First-principles data

At the LDA level, W3MoO12 (I4mm) (-1% uniaxial strain along [110]) (remark: doubtful) shows an orientationally averaged effective hole mass (harmonic average) of 1.634 m₀.